First-principles data

ωB97M-V//ωB97X-D3(BJ) predicts that the Zn⁺ + Br + 2e⁻ channel of gas-phase ZnBr electron ionization (remark: not checked against measurements) has a thermochemical threshold at 0 K of 10.98 eV.

B2GP-PLYP-D3(BJ)//ωB97X-D3(BJ) predicts that e + ZrCl3(NSi2H6) → ZrCl2(NSi2H6)⁻ + Cl (gas-phase dissociative attachment, rearranged anion) (remark: not checked against measurements) has a thermochemical threshold at 0 K of 3.76 eV.

B2GP-PLYP-D3(BJ)//ωB97X-D3(BJ) gives the dissociative attachment process e + GeH2 → H + GeH⁻ in the gas phase (remark: not checked against measurements) a thermochemical threshold at 0 K of 1.76 eV.

PBE0-D3(BJ)//ωB97X-D3(BJ) gives dissociative ionization of gaseous WOBr4 into WBr4 + O⁺ + 2 e⁻ by electron impact (remark: not checked against measurements) a thermochemical threshold at 0 K of 19.58 eV.

r2SCAN-D4//ωB97X-D3(BJ) gives the gas-phase dissociative electron attachment e⁻ + VCp2 → VCp + Cp⁻ (remark: not checked against measurements) a thermochemical threshold at 0 K of 3.29 eV.

B2GP-PLYP-D3(BJ)//ωB97X-D3(BJ) predicts that the gas-phase dissociative ionization e⁻ + GaMe2(CF3) → GaMe(CF3) + CH3⁺ + 2 e⁻ (remark: not checked against measurements) has a thermochemical threshold at 0 K of 13.00 eV.

r2SCAN-D4//ωB97X-D3(BJ) predicts that the gas-phase dissociative ionization e⁻ + SnMeI3 → SnMeI2⁺ + I + 2 e⁻ (remark: not checked against measurements) has a thermochemical threshold at 0 K of 9.78 eV.

r2SCAN-D4//ωB97X-D3(BJ) gives the gas-phase electron-impact dissociative ionization e + InCl3 → InCl2⁺ + Cl + 2e (remark: not checked against measurements) a thermochemical threshold at 0 K of 11.84 eV.

ωB97M-V//ωB97X-D3(BJ) gives electron-attachment-induced OH loss from gas-phase MgCl(OH) giving MgCl⁻ (remark: not checked against measurements) a thermochemical threshold at 0 K of 3.04 eV.

CCSD(T)//ωB97X-D3(BJ) predicts that the gas-phase dissociative ionization e⁻ + InH(NH2) → InH⁺ + NH2 + 2 e⁻ (remark: not checked against measurements) has a thermochemical threshold at 0 K of 9.64 eV.

PBE0-D3(BJ)//ωB97X-D3(BJ) gives the Cd⁺ + Br + 2e⁻ channel of gas-phase CdBr electron ionization (remark: not checked against measurements) a thermochemical threshold at 0 K of 10.37 eV.

B2GP-PLYP-D3(BJ)//ωB97X-D3(BJ) gives dissociative ionization of gaseous NHCl into NCl + H⁺ + 2 e⁻ by electron impact (remark: not checked against measurements) a thermochemical threshold at 0 K of 16.79 eV.